DFT results

Formula & Functional & Remark & Result \\
\hline
Pd(111)–BaO(001) (rock salt structure) interface & r2SCAN+rVV10 with HSE06 band edges & - & electron barrier height 1.95 eV \\
Ti$_{3}$Au on CdTe(001) & r2SCAN with HSE06 band edges & this method failed its lab check & electron barrier height 0.37 eV; hole barrier height 0.87 eV \\
ScPt on Ga$_{2}$AsP(001) & r2SCAN with HSE06 band edges & this method failed its lab check & electron barrier height 0.79 eV; hole barrier height 1.02 eV \\
tetragonal Ba$_{3}$In$_{2}$O$_{6}$(001) with a cubic Au(100) overlayer & r2SCAN+rVV10 with HSE06 band edges & this method failed a lab check: a barrier's change between two metals on one substrate & electron barrier height 0.10 eV; hole barrier height 2.01 eV \\